DFT results

crystal  space group  case  theory  remark  result
orthorhombic As₂BiCa₄Cu₄Sb  #44  -  SCAN+rVV10  -  density of states within about 0.4 eV of the Fermi level 0.230 states/eV per atom
tetragonal intermetallic MgZn₃Zr₄Rh₄  #107  -2.4% uniaxial strain along [001]  optB86b-vdW  -  density of states within about 0.4 eV of the Fermi level 0.629 states/eV per atom
monoclinic tin carbide (SnC)  #8  -  GGA-PBEsol  -  density of states within about 0.4 eV of the Fermi level 0.274 states/eV per atom; highest zone-centre vibration of the computed cell 1117 cm⁻¹
WTaC2  P-3m1  on the lattice of TiTaC2  LDA  -  density of states within about 0.4 eV of the Fermi level 0.385 states/eV per atom
tetragonal intermetallic TaFeNi₂  #139  -  BEEF-vdW  -  density of states within about 0.4 eV of the Fermi level 0.764 states/eV per atom; spin polarisation near the Fermi level -52.81 %; largest spin moment on one atom 1.892 μB
Ta2NiAl3  P63/mmc  at 20 GPa  LDA (VWN)  -  density of states within about 0.4 eV of the Fermi level 0.407 states/eV per atom
Hf2NbIn  Cmmm  -  GGA-PBEsol  -  density of states within about 0.4 eV of the Fermi level 0.968 states/eV per atom; highest zone-centre vibration of the computed cell 180.5 cm⁻¹
monoclinic SSi₃Te₂Y₆  #12  -  optB88-vdW  -  density of states within about 0.4 eV of the Fermi level 0.313 states/eV per atom
rhombohedral cadmium tin selenide (Cd₅Sn₃Se₈)  #166  +3% biaxial strain in the (0001) plane  r²SCAN+SOC  -  density of states within about 0.4 eV of the Fermi level 0.139 states/eV per atom
Co3InC  Pm-3m  -  LDA  -  density of states within about 0.4 eV of the Fermi level 0.836 states/eV per atom
rhombohedral Cu₆SSe₃  #146  -  r²SCAN  -  density of states within about 0.4 eV of the Fermi level 0.674 states/eV per atom; highest zone-centre vibration of the computed cell 265.5 cm⁻¹; energy of mixing from Cu3S2 and Cu3Se2 in the R32 structure 3.468 meV/atom
orthorhombic intermetallic Zr₂TaRu₆Al₃  #65  on the lattice of Zr2TaRu6In3  r²SCAN  -  density of states within about 0.4 eV of the Fermi level 0.472 states/eV per atom
orthorhombic tantalum niobium arsenide (TaNb₂As₅)  #36  -  GGA-PBEsol  -  density of states within about 0.4 eV of the Fermi level 0.505 states/eV per atom
Sb2N4Se3S  Cm  -  r²SCAN+D3(BJ)  -  density of states within about 0.4 eV of the Fermi level 0.323 states/eV per atom; highest zone-centre vibration of the computed cell 2408 cm⁻¹; energy of mixing from SbN2Se2 and SbN2S2 in the C2/m structure 1.735 meV/atom
paramontroseite VO2  Pnma  -  r²SCAN+SOC  -  density of states within about 0.4 eV of the Fermi level 0.417 states/eV per atom; largest spin moment on one atom 1.098 μB; largest orbital moment on one atom, in size 0.020 μB
rhombohedral lutetium scandium tantalum oxide (Lu₃Sc₃TaO₁₂)  #146  -  optB88-vdW  doubtful: the average over energy may be far from the value at the Fermi level itself, and can even change the other way  density of states within about 0.4 eV of the Fermi level 0.564 states/eV per atom
tetragonal intermetallic Ir₅Ni  #123  -  rVV10  -  density of states within about 0.4 eV of the Fermi level 1.097 states/eV per atom
orthorhombic barium gold aluminum germanide (BaAu₂AlGe)  #22  -  r²SCAN+rVV10  -  density of states within about 0.4 eV of the Fermi level 0.413 states/eV per atom
monoclinic intermetallic SrAu₂AgAl₂  #12  -  GGA-PBEsol  -  density of states within about 0.4 eV of the Fermi level 0.356 states/eV per atom
rhombohedral intermetallic Ir₃Sn₂Pb  #155  -  r²SCAN+rVV10  -  density of states within about 0.4 eV of the Fermi level 0.424 states/eV per atom
orthorhombic Ag₂PbSTe₂  #36  -  optB86b-vdW  -  density of states within about 0.4 eV of the Fermi level 0.573 states/eV per atom
tetragonal intermetallic Y₆PdPtAg₄  #139  -  LDA  -  density of states within about 0.4 eV of the Fermi level 0.762 states/eV per atom
orthorhombic intermetallic Pd₆In₃Hf₂Ga  #65  -  r²SCAN  -  density of states within about 0.4 eV of the Fermi level 0.343 states/eV per atom; highest zone-centre vibration of the computed cell 173.9 cm⁻¹; energy of mixing from Pd2InHf and Pd2InGa in the P4/mmm structure -16.61 meV/atom
MgHf2In3  P4/mmm  -  optB86b-vdW  -  density of states within about 0.4 eV of the Fermi level 0.548 states/eV per atom